Crystal	Space group	Case	Theory	Remark	Result
Ru₅Rh intermetallic	C2/m	+2.4% biaxial strain in the (001) plane	r2SCAN	-	density of states within about 0.4 eV of the Fermi energy 0.916 states/eV per atom; average of the two in-plane principal stresses (tension taken as positive) 13.04 GPa
NbCoNiAl intermetallic	P4̄3m	-	MS-B86bl	doubtful: it includes the strain energy of another functional's geometry	energy relative to the F4̄3m ordering -31.79 meV atom⁻¹